DFT results

compound  system  functional  remark  result
low-density a-InGaZnO₄ model with ρ = 5.24 g·cm⁻³  O atom (bonded to 2 In and 1 Zn; 3.30 Å from the defect) at an O vacancy (charge 0; the missing O was bonded to 3 In and 1 Zn; nearest metals In at 1.5 Å, In at 2.0 Å, Zn at 2.8 Å, In at 2.8 Å and In at 3.3 Å)  r2SCAN  such values missed their lab check; a learned potential made the glass  ¹⁷O quadrupole coupling constant (C_Q) 4.38 MHz; ηQ 0.35
a-In–Ga–Zn–O with cation ratio In:Ga:Zn = 3:1:2  O atom (bonded to 3 In and 1 Zn at 1.88 to 2.28 Å), melt-quench model no. 6, without defects  HSE06 on r²SCAN geometries  such values missed their lab check; a learned potential made the glass  ¹⁷O quadrupole coupling constant (C_Q) -3.06 MHz
amorphous Ga₂O₃  O atom (bonded to 3 Ga; 2.95 Å from the defect) at an O vacancy holding two H (charge 0; as two H on metals; the missing O was bonded to 3 Ga; nearest metals Ga at 1.7 Å, Ga at 1.9 Å, Ga at 2.1 Å, Ga at 2.9 Å and Ga at 3.2 Å)  HSE06 on r²SCAN geometries  such values missed their lab check; a learned potential made the glass  ¹⁷O quadrupole coupling constant (C_Q) 5.18 MHz
amorphous In-Zn oxide (In:Zn = 1:3)  O atom (bonded to 4 Zn at 1.98 to 2.20 Å), defect-free, quenched sample 1  LAK on r²SCAN geometries  such values missed their lab check; a learned potential made the glass  ¹⁷O quadrupole coupling constant (C_Q) -2.11 MHz
amorphous In-Ga oxide (In:Ga = 2:1)  O atom (bonded to 2 In and 1 Ga; 2.92 Å from the defect) at an O vacancy (charge 0; the missing O was bonded to 2 In and 1 Ga; nearest metals In at 1.7 Å, In at 1.7 Å, Ga at 2.6 Å, Ga at 3.1 Å and Ga at 3.3 Å)  LAK on r²SCAN geometries  such values missed their lab check; a learned potential made the glass; it may ionize in a larger cell  ¹⁷O quadrupole coupling constant (C_Q) 4.88 MHz
amorphous In-Ga-Zn oxide (In:Ga:Zn = 10:1:1)  O atom (bonded to 2 In and 1 Zn at 1.92 to 2.11 Å), defect-free, quenched sample 3  LAK on r²SCAN geometries  such values missed their lab check; a learned potential made the glass  ¹⁷O quadrupole coupling constant (C_Q) 5.23 MHz
amorphous gallium-zinc oxide (1:5 Ga:Zn)  O atom (bonded to 3 Zn; to 4 Zn without the defect; 2.55 Å from the defect) at an O vacancy (charge +2; the missing O was bonded to 4 Zn; nearest metals Zn at 1.9 Å, Zn at 2.4 Å, Zn at 2.7 Å, Zn at 2.8 Å and Ga at 3.1 Å)  r2SCAN  such values missed their lab check; a learned potential made the glass; includes a lasting rearrangement of the glass  ¹⁷O quadrupole coupling constant (C_Q) 3.74 MHz; ηQ 0.10
a-In–Ga–Zn–O with cation ratio In:Ga:Zn = 1:1:2  O atom (bonded to 1 In and 3 Zn; 2.63 Å from the defect) at an O vacancy holding one H (charge -1; as H on metal; the missing O was bonded to 2 In and 2 Zn; nearest metals Zn at 1.6 Å, In at 1.9 Å, Zn at 2.3 Å, In at 2.8 Å and Zn at 3.5 Å)  HSE06 on r²SCAN geometries  such values missed their lab check; a learned potential made the glass; metals trap two of the electrons, and in HSE06 such forms are almost never as stable as charge +1  ¹⁷O quadrupole coupling constant (C_Q) -2.07 MHz
amorphous indium-gallium oxide (3:1 In:Ga)  O atom (bonded to 4 In; 2.96 Å from the defect) at an O vacancy holding one H (charge +1; as H on metal; the missing O was bonded to 3 In; nearest metals In at 2.0 Å, In at 2.1 Å, In at 2.2 Å, In at 3.7 Å and In at 3.7 Å)  LAK on r²SCAN geometries  such values missed their lab check; a learned potential made the glass  ¹⁷O quadrupole coupling constant (C_Q) 3.02 MHz
a-In–Ga–Zn–O with cation ratio In:Ga:Zn = 4:1:1  O atom (bonded to 2 In, 1 Ga and 1 Zn; to 2 In and 1 Ga without the defect; 2.80 Å from the defect) at interstitial H (charge -1; as H on metal; nearest metals Zn at 1.8 Å, In at 1.8 Å, In at 2.8 Å, Ga at 2.9 Å and In at 3.0 Å)  r2SCAN  such values missed their lab check; a learned potential made the glass; usually not the lowest form at this charge  ¹⁷O quadrupole coupling constant (C_Q) -3.89 MHz; ηQ 0.47
amorphous In-Ga oxide (In:Ga = 1:1)  O atom (bonded to 2 In and 1 Ga at 1.80 to 2.18 Å), defect-free, quenched sample 2  r2SCAN  such values missed their lab check; a learned potential made the glass; the sign means little, as η is near 1  ¹⁷O quadrupole coupling constant (C_Q) 5.72 MHz; ηQ 0.90
a-In–Ga–Zn–O with cation ratio In:Ga:Zn = 2:2:1  O atom (bonded to 1 In, 1 Ga and 2 Zn; 3.81 Å from the defect) at interstitial H (charge -1; as H on metal; nearest metals Ga at 1.7 Å, Zn at 1.8 Å, Zn at 2.7 Å, Ga at 3.0 Å and Ga at 3.1 Å)  LAK on r²SCAN geometries  such values missed their lab check; a learned potential made the glass; usually not the lowest form at this charge  ¹⁷O quadrupole coupling constant (C_Q) 4.30 MHz
a-In–Ga–Zn–O with cation ratio In:Ga:Zn = 4:2:3  O atom (bonded to 3 In; 3.40 Å from the defect) at an O vacancy holding two H (charge +2; as one H on metal and a hydroxyl; the missing O was bonded to 4 In; nearest metals In at 2.1 Å, In at 2.3 Å, In at 2.6 Å, In at 2.6 Å and In at 3.3 Å)  r2SCAN  such values missed their lab check; a learned potential made the glass  ¹⁷O quadrupole coupling constant (C_Q) 4.42 MHz; ηQ 0.26
a-In–Ga–Zn–O with cation ratio In:Ga:Zn = 3:2:1  O atom (bonded to 3 In at 2.06 to 2.11 Å), melt-quench model no. 2, without defects  r2SCAN  such values missed their lab check; a learned potential made the glass  ¹⁷O quadrupole coupling constant (C_Q) 5.02 MHz; ηQ 0.46